Calculated properties

[LDA] trigonal AlInScN3 (P3m1): effective mass of electrons = 0.53 m0
[PBE] 3C-SiC (F-43m), +2.4% uniaxial strain along [110] (remark: doubtful: the result may have an error that comes from the set-up or the analysis): effective mass of electrons = 0.30 m0; vs experimental value: unstrained SiC (zincblende, F-43m): electron mass = 0.31 m_e
[WC] cubic boron arsenide (F-43m), -1.5% biaxial strain parallel to (001): effective mass of electrons = 0.29 m0
[revPBE] zinc-blende ZnS: effective mass of electrons = 0.18 m0; vs experimental value: electron mass = 0.34 m_e (zincblende, average mass at zone centre)
[PBEsol] B1 strontium selenide, uniaxial [110] strain of -2.4% (remark: doubtful): effective mass of electrons = 0.37 m0
[PBE] zinc oxide: effective mass of electrons = 0.13 m0; vs experimental value: electron mass = 0.28 m_e (wurtzite, isotropic)
[GLLB-SC] cubic cesium silver antimony chloride, ε_biax = +3.6% in the (111) plane, all other strains zero: effective mass of electrons = 0.36 m0
[PBE] cubic BaF2 (Fm-3m): effective mass of electrons = 0.49 m0
[r2SCAN+SOC] tetragonal Cu2BaSe2 (I4/mmm), ε_biax = -1.5% in the (001) plane, all other strains zero: effective mass of electrons = 0.23 m0
[LDA] calcite-type scandium borate: effective mass of electrons = 1.42 m0
[WC] trigonal ordered ZnS0.5Te0.5 (P3m1) (remark: doubtful: the gap is so narrow that the bands may be inverted): effective mass of electrons = 0.11 m0
[r²SCAN] rhombohedral germanium selenide: effective mass of electrons = 0.26 m0
[PBE+D3] tetragonal ordered Mg0.5Hg0.5S (P-4m2), -1% biaxial strain parallel to (001): effective mass of electrons = 0.16 m0
[WC] zinc telluride, +0.5% biaxial strain parallel to (001): effective mass of electrons = 0.08 m0; vs experimental value: unstrained ZnTe (cubic (Td), F-43m): electron mass = 0.12 m_e (single crystal)
[PBE] cubic ordered K0.25Li0.75Br (Pm-3m): effective mass of electrons = 0.38 m0
[LDA] trigonal GaScYN3 (P3m1), at the lattice parameters of YScInN3: effective mass of electrons = 0.38 m0
[LDA] rutile SnO2 (P42/mnm): effective mass of electrons = 0.18 m0; vs experimental value: electron mass = 0.3 m_e (density-of-states)
[r²SCAN] rhombohedral MgGeO2 (R-3m): effective mass of electrons = 0.52 m0
[GLLB-SC] trigonal AlIn2N3 (P-3m1), uniaxial [0001] strain of -2.4%: effective mass of electrons = 0.17 m0
[PBE] tetragonal lithium indium oxide (I4_1/amd), ε_biax = +2% in the (001) plane, all other strains zero: effective mass of electrons = 0.29 m0
[RPBE+D3] orthorhombic AlGa2N3 (Imm2): effective mass of electrons = 0.22 m0
[PBEsol] rhombohedral ZnK4AsP (R3m): effective mass of electrons = 0.25 m0
[revPBE] tetragonal Al2GaP2As (I-4m2) (remark: doubtful): effective mass of electrons = 0.35 m0
[PBEsol] tetragonal ordered In0.5Al0.5P (P-4m2): effective mass of electrons = 0.33 m0